Simulation summary

RPBE ΔSCF on r2SCAN+rVV10 geometries run on uncovered (111) face of aluminum, surface Al atom (bonded to 9 Al, and to B of the adsorbate; level with the adsorbate-free surface's top heavy atom; one of 2 alike) beside the adsorbed product of the step BH3 → BH2* + H*, coverage 0.91 per nm² (remark: its lab check passed, but had no case like this; the product may have lower forms) finished: BE(Al 2p3/2) relative to the Fermi edge with single-line experimental calibration = 72.87 eV, Al 2p3/2 chemical shift referenced to the substrate's own Al 2p3/2 line = 0.23 eV